Simulation summary

Task: estimate the r2SCAN result for aluminum at the coincidence-lattice interface between the (111) face of Ir and the (001) face of TiN (area per solute 1.02 nm², supercell with 16:11 surface cells, rotation angle 4.3°, in-plane strains in TiN of 3.6% and 0.3%) (remark: not checked against measurements; an idealized interface, with no sites tried inside the TiN).
Answer: solute segregation energy to the free Ir fracture surface relative to a substitutional site in bulk Ir (negative if bound) -0.46 eV